First-principles data

| crystal | space group | method | C46 [GPa] |
|---|---|---|---|
| Al2In5Ti4 | P2/m, no. 10 | DFT (r2SCAN) | 5.4 |